DFT results

Calculations on GaRu2Sc in Fm-3m, no. 225 with r²SCAN yield an e-ph coupling constant of 0.858 and an average distance an electron travels between collisions at room temperature of 2.325 nm.

Calculations on CuAg in Pm-3m, no. 221 (in the PdCu lattice) with r²SCAN yield an e-ph coupling constant of 0.208 and an average distance an electron travels between collisions at room temperature of 36.80 nm.

Calculations on Si5C in Imm2, no. 44 (6 GPa) with GGA-PBEsol (remark: doubtful) yield an e-ph coupling constant of 0.229 and an average distance an electron travels between collisions at room temperature of 11.75 nm.

With r²SCAN, we obtain for TiTaMoRh in F-43m an e-ph coupling constant of 0.177 and an average distance an electron travels between collisions at room temperature of 19.16 nm.

With r²SCAN, we obtain for Al6Pt in C2/m, no. 12 an e-ph coupling constant of 0.417 and an average distance an electron travels between collisions at room temperature of 13.42 nm.

Calculations on divanadium hydride (V2H) in C222, no. 21 (in the Ta2H lattice) with r²SCAN yield an e-ph coupling constant of 0.987 and an average distance an electron travels between collisions at room temperature of 1.692 nm.

With GGA-PBEsol, we obtain for ZnAgPd2 in Fm-3m, no. 225 an e-ph coupling constant of 0.109 and an average distance an electron travels between collisions at room temperature of 53.84 nm.

Calculations on Ga2La in Fd-3m, no. 227 with GGA-PBEsol yield an e-ph coupling constant of 0.987 and an average distance an electron travels between collisions at room temperature of 2.798 nm.

Calculations on TaW3Nb2 in Cmm2 with r²SCAN yield an e-ph coupling constant of 0.615 and an average distance an electron travels between collisions at room temperature of 7.464 nm.

With GGA-PBEsol, we obtain for Ta5Sc in Cmmm, no. 65 (in the ScMo5 lattice) an e-ph coupling constant of 1.388 and an average distance an electron travels between collisions at room temperature of 1.782 nm.

Calculations on TaSi in Immm, no. 71 with GGA-PBEsol yield an e-ph coupling constant of 0.137 and an average distance an electron travels between collisions at room temperature of 18.19 nm.

With r²SCAN, we obtain for Ag6Mg2B in Fm-3m, no. 225 (in the Mg2Pt6B lattice) an e-ph coupling constant of 0.424 and an average distance an electron travels between collisions at room temperature of 10.28 nm.

With r²SCAN, we obtain for Mo2SiGe3 in Cm (remark: doubtful) an e-ph coupling constant of 0.094 and an average distance an electron travels between collisions at room temperature of 28.73 nm.

Calculations on Ag2Ti in Cmcm, no. 63 (in the TiCu2 lattice) with GGA-PBEsol (remark: doubtful) yield an e-ph coupling constant of 0.056 and an average distance an electron travels between collisions at room temperature of 30.86 nm.

Calculations on Cu3Au-type SnNi3 with GGA-PBEsol (remark: doubtful) yield an e-ph coupling constant of 0.094 and an average distance an electron travels between collisions at room temperature of 19.03 nm.

Calculations on ZnSrBa in F-43m, no. 216 with r²SCAN yield an e-ph coupling constant of 1.063 and an average distance an electron travels between collisions at room temperature of 1.595 nm.

With r²SCAN, we obtain for HfZr3CN2 in Imm2 (on the lattice of HfNb3CN2) an e-ph coupling constant of 1.037 and an average distance an electron travels between collisions at room temperature of 2.549 nm.

With r²SCAN, we obtain for TaHfMo2P4 in Amm2 an e-ph coupling constant of 0.186 and an average distance an electron travels between collisions at room temperature of 10.44 nm.

Calculations on Al7Hf in Fm-3m, no. 225 (in the HfGa7 lattice) with GGA-PBEsol yield an e-ph coupling constant of 0.640 and an average distance an electron travels between collisions at room temperature of 6.333 nm.

Calculations on CuW in P-1, no. 2 with r²SCAN yield an e-ph coupling constant of 0.525 and an average distance an electron travels between collisions at room temperature of 4.998 nm.

With r²SCAN, we obtain for Ta2ZrHfSi2 in Cm, no. 8 an e-ph coupling constant of 0.369 and an average distance an electron travels between collisions at room temperature of 5.530 nm.

Calculations on AlGaLa in C2/m, no. 12 with r²SCAN yield an e-ph coupling constant of 0.433 and an average distance an electron travels between collisions at room temperature of 4.787 nm.

Calculations on Al6CuRh in Cmmm, no. 65 with r²SCAN yield an e-ph coupling constant of 0.456 and an average distance an electron travels between collisions at room temperature of 11.07 nm.

Calculations on NiTiSi4 in P4/mmm, no. 123 ((100) in-plane biaxial strain of -0.8%) with r²SCAN yield an e-ph coupling constant of 0.235 and an average distance an electron travels between collisions at room temperature of 11.02 nm.

Calculations on RhAl3 in C2/c with r²SCAN yield an e-ph coupling constant of 0.469 and an average distance an electron travels between collisions at room temperature of 6.571 nm.

Calculations on Mo3Ta2Ti in Cmm2, no. 35 with r²SCAN yield an e-ph coupling constant of 1.428 and an average distance an electron travels between collisions at room temperature of 3.651 nm.

Calculations on Zn2PdRu in Fm-3m, no. 225 with r²SCAN yield an e-ph coupling constant of 0.192 and an average distance an electron travels between collisions at room temperature of 13.33 nm.

Calculations on barium pernitride (BaN2) in C2/c, no. 15 with GGA-PBEsol yield an e-ph coupling constant of 0.283 and an average distance an electron travels between collisions at room temperature of 9.704 nm.

With r²SCAN, we obtain for PtRuMoNb in Pmmm, no. 47 an e-ph coupling constant of 0.571 and an average distance an electron travels between collisions at room temperature of 6.699 nm.

Calculations on TiNbTaSi6 in P2, no. 3 with r²SCAN yield an e-ph coupling constant of 0.291 and an average distance an electron travels between collisions at room temperature of 16.94 nm.

Calculations on fcc elemental silver (+1% axial strain in the [110] direction) with r²SCAN yield an e-ph coupling constant of 0.144 and an average distance an electron travels between collisions at room temperature of 48.73 nm. Measurements on unstrained Ag (Fm-3m) find an electron–phonon coupling constant of 0.1 (empirical, from tunnelling, Tc and specific heat).

With r²SCAN, we obtain for Al5CuMoNb in Pmm2, no. 25 an e-ph coupling constant of 0.175 and an average distance an electron travels between collisions at room temperature of 9.030 nm.